Simulation summary

We ran LDA on AlNi (P4/mmm, no. 123) (remark: doubtful: it includes the strain energy of another functional's geometry) and found that its alloy formation energy referenced to the Fm-3m phases of nickel and aluminum is -708.0 meV/atom.
When rhombohedral Sb(11-20) surface (6.6 Å thick film) is calculated with PBEsol (remark: doubtful: it includes the strain energy of another functional's geometry), the surface energy per unit area is 0.50 J/m^2.
When Na3BSe3 (C2/c, no. 15) is calculated with HSE06@PBE, the computed energy gap is 3.04 eV.
We ran PBE on ScIn3Te4(100) surface (I-42m, no. 121) (12.4 Å thick film) and found that its computed smallest valence-to-conduction band gap at the same k-point is 0.525 eV.